AgAlSiTe4 (I-4) / DD-RSH-CAM with spin-orbit coupling / calculated excess of the least direct gap over the band gap by DD-RSH-CAM 0.74 eV
B2 RbH / DD-RSH-CAM with spin-orbit coupling / calculated excess of the least direct gap over the band gap by DD-RSH-CAM 0.96 eV
ordered In0.5Ga0.5Br (Pmma) / DD-RSH-CAM with spin-orbit coupling / calculated excess of the least direct gap over the band gap by DD-RSH-CAM 0.33 eV
B1 H1 O2 (R3) / DD-RSH-CAM / calculated excess of the least direct gap over the band gap by DD-RSH-CAM 0.25 eV
Cl2 I1 Rb1 (P21/c) / DD-RSH-CAM with spin-orbit coupling / calculated excess of the least direct gap over the band gap by DD-RSH-CAM 0.08 eV
F3 H4 N1 Sn1 (Cm) / DD-RSH-CAM with spin-orbit coupling / calculated excess of the least direct gap over the band gap by DD-RSH-CAM 0.92 eV
CdZnSi2As4 (I-4) / DD-RSH-CAM with spin-orbit coupling / calculated excess of the least direct gap over the band gap by DD-RSH-CAM 0.00 eV
Ag1 Cs2 F6 Ir1 (Fm-3m) / DD-RSH-CAM with spin-orbit coupling / calculated excess of the least direct gap over the band gap by DD-RSH-CAM 0.00 eV